First-principles data

When V$_{2}$Ru$_{3}$Si$_{2}$ [R3m, #160] is calculated with r²SCAN, the interband ε$_{2}$ at 3 eV is 29 and the interband ε$_{2}$ at 5 eV is 12. When NaZn(CO3)(OH) [Pc] is calculated with r²SCAN, the size of the Zn NMR quadrupolar coupling C$_{Q}$ is 16.3 MHz, the highest zero-field quadrupole resonance frequency of the Zn nuclei is 4.45 MHz, the H-site V$_{zz}$ is 3.37 ×10²¹ V/m², the asymmetry parameter η of the H EFG tensor is 0.04, the size of the H NMR quadrupolar coupling C$_{Q}$ is 0.233 MHz and the highest zero-field quadrupole resonance frequency of the H nuclei is 0.177 MHz. When Sr$_{2}$Ni$_{4}$SnGe$_{3}$ [P$\bar{4}$m2, #115] is calculated with r²SCAN, the closest Ni–Ge contact distance is 2.41 Å, the closest Ni–Sn contact distance is 2.54 Å and the closest Sr–Ni contact distance is 3.21 Å. When Ca2PtGe2 [C2/m] is calculated with r²SCAN, the C$_{46}$ is 10.9 GPa. We ran r²SCAN on BaZn$_{2}$(BO$_{3}$)$_{2}$ [P2$_{1}$2$_{1}$2$_{1}$, #19] and found that its electron effective mass m* is 0.48 m0. When Li$_{2}$Cu$_{5}$Si$_{4}$O$_{14}$ [P$\bar{1}$, #2] is calculated with r²SCAN, the bulk modulus is 80 GPa. When Zn$_{4}$MnTe$_{5}$ [P3m1, #156] is calculated with r2SCAN+rVV10, the electron DOS effective mass is 2.8 m0, the effective density of states in the conduction band at 300 K is 1.2e+20 cm⁻³, the energy separation to the next conduction band of the same spin is 0.02 eV, the effective mass (holes) is 0.77 m0, the m$_{dh}$* is 1.1 m0 and the N$_{v}$ at 300 K is 2.7e+19 cm⁻³. We ran r2SCAN+rVV10 on monoclinic UTe2I2 [C2/m] and found that its I-site V$_{zz}$ is -15.5 ×10²¹ V/m², its asymmetry parameter η of the I EFG tensor is 0.85, its size of the I NMR quadrupolar coupling C$_{Q}$ is 259 MHz and its highest zero-field quadrupole resonance frequency of the I nuclei is 70.1 MHz.